crystal; symmetry; system; method; remark; result; experiment
TaW3S2Se6; Pm, #6; Sb-on-Se substitution (site 5 of 6), sublattice concentration 1/12; r2SCAN+D3(BJ); -; DOS near EF (about ±0.4 eV) 0.434 states/eV per atom; -
SrTiO3; P2_1/m, #11; (010) face, 7.7 Å slab; r2SCAN meta-GGA; -; CBM depth below vacuum 1.36 eV; SrTiO3 (perovskite, Pm-3m): electron affinity = 4.1 eV
Nb6MoSn; Pm-3, #200; neutral Nb vacancy, 32 atoms/cell; r2SCAN+D3(BJ); -; DOS near EF (about ±0.4 eV) 0.794 states/eV per atom; -
LaYP2; R-3m; -; r2SCAN meta-GGA; -; DOS near EF (about ±0.4 eV) 0.091 states/eV per atom; -
PbS2; Pnnm; (100) surface, 10.8 Å film; MS2; doubtful: it includes the strain energy of another functional's geometry; E_surf 0.39 J/m2; -
Sc2Zr2N3; C2/m, #12; -; DFT (PBEsol); -; ΘD (elastic) 632.5 K; -
ZrS2; -; isolated sheet; r2SCAN+rVV10; -; ionization potential 6.80 eV; -
D019 Ti3In; P6_3/mmc, #194; (10-10) face, 5.1 Å slab; DFT (PBEsol); -; E_vac − EF 4.00 eV; -
Cs2Mn3Se4; Ibam; neutral Se vacancy, 36-atom cell; HISS; not the ground state; "calculated width of the largest electronic gap close to EF 1.948 eV; calculated E_gap (HOMO-LUMO) 1.948 eV; total spin magnetic moment of the cell 60 μB; largest local spin magnetic moment μ_spin 4.667 μB"; -
Sc7GaN8; C2/m, #12; neutral Sc vacancy (site 4 of 4), 32 atoms/cell; vdW-DF; doubtful: the moment doesn't fit the electron count, so bands are partly filled on this k-mesh; "total spin magnetic moment of the cell 0.610 μB; largest local spin magnetic moment μ_spin 0.149 μB"; -
Pt2Al; Pnma, #62; Sn-on-Al substitution, sublattice concentration 1/8; HSE12; -; DOS near EF (about ±0.4 eV) 0.253 states/eV per atom; -
pyrite-type GeN2; -; As-on-N substitution, dopant: As, 12.5%; HSE06 hybrid DFT; -; "lattice parameter along the a axis 4.911 Å; d_avg (doped site to nearest atom) 1.826 Å; relative change in volume per atom 17.31 %"; -
MnCo3Se4; P-43m, #215; -; DFT (PBEsol); -; "DOS near EF (about ±0.4 eV) 0.879 states/eV per atom; spin polarization ratio near the Fermi energy -4.63 %; largest local spin magnetic moment μ_spin 1.355 μB"; -
PtSbAs; P2_1/c, #14; (010) face, 9.4 Å slab; r2SCAN+SOC; -; DOS near EF (about ±0.2 eV) 0.415 states/eV per atom; -
In6Ga2P3As5; P1, #1; neutral As vacancy (site 2 of 5), 32 atoms/cell; r2SCAN meta-GGA; -; "average nearest-neighbor outward relaxation at the defect site -0.283 Å; largest host-atom relaxation distance 0.760 Å"; -
B2 MnPd; -; Ag-on-Mn substitution, dopant: Ag, 6.25%; r2SCAN meta-GGA; not the ground state; "DOS near EF (about ±0.4 eV) 0.425 states/eV per atom; spin polarization ratio near the Fermi energy -32.81 %; total spin magnetic moment of the cell 69.43 μB; largest local spin magnetic moment μ_spin 4.284 μB"; -
MgNi2In; P6_3/mmc, #194; (10-10) face, 11.1 Å slab; HSE06 hybrid DFT; -; E_vac − EF 4.34 eV; -
W2Mo2Si6GeC9; Cm, #8; two solute atoms far from each other; HSE06 hybrid DFT; doubtful: it includes the strain energy of another functional's geometry; binding energy Eb of the defect pair (negative for attraction) -0.131 eV; -
CaLaPdAu; F-43m, #216; (110) face, 12.7 Å slab; HSEsol+SOC; doubtful; DOS near EF (about ±0.2 eV) 0.594 states/eV per atom; -
Ba3SrAs; R-3m; La substituting for Ba, 1 in 21; r2SCAN meta-GGA; -; DOS near EF (about ±0.4 eV) 1.050 states/eV per atom; -
NaBC; P6_3/mmc, #194; Ge-on-B substitution, sublattice concentration 1/18; r2SCAN meta-GGA; -; substitution energy 3.35 eV; -
Ti8In; I4/mmm, #139; (100) face, 4.4 Å slab; r2SCAN meta-GGA; -; E_surf 2.19 J/m2; -
Mg5CdS6; C2/m, #12; (010) face, 16.6 Å slab; HSE12; -; ionization potential 5.68 eV; -
ScPd2AgGa2; P-3m1, #164; -; DFT-LDA; -; DOS near EF (about ±0.2 eV) 0.440 states/eV per atom; -
CsNa2As; Pmmn, #59; neutral Na vacancy, supercell size: 32 atoms, reference: pure elements; r2SCAN+D3(BJ); -; defect formation enthalpy ΔHf 1.23 eV; -
Be4CoAl; F-43m, #216; -; HSE03; -; "calculated width of the largest electronic gap close to EF 0.541 eV; calculated E_gap (HOMO-LUMO) 0.541 eV"; -
CdO; P6_3/m, #176; (0001) face, 7.4 Å slab; HSE06 hybrid DFT; -; calculated Eg 2.25 eV; bulk CdO (phase not stated): band gap = 0.84 eV (indirect)
half-Heusler MgPtSn; -; neutral Mg vacancy, supercell size: 24 atoms, reference: pure elements; MS2; doubtful: it includes the strain energy of another functional's geometry; defect formation enthalpy ΔHf 2.50 eV; -
Sc5Al3N8; P4mm, #99; neutral N vacancy (site 5 of 6), 32 atoms/cell; RS-DDH; doubtful; "calculated width of the largest electronic gap close to EF 0.474 eV; total spin magnetic moment of the cell 0.000 μB; largest local spin magnetic moment μ_spin 0.000 μB"; -
ZrPtIn; F-43m, #216; Co-on-Pt substitution, sublattice concentration 1/8; DFT (PBEsol); doubtful: the average over energy may be far from the value at the Fermi level itself, and can even change the other way; DOS near EF (about ±0.4 eV) 1.222 states/eV per atom; -
V2AlC MAX phase; -; Pd-on-Al substitution, sublattice concentration 1/8; r2SCAN+rVV10; -; DOS near EF (about ±0.4 eV) 0.586 states/eV per atom; -
SrTe2; I4/mcm, #140; (100) face, 10.4 Å slab; mBEEF; -; ionization potential 5.22 eV; -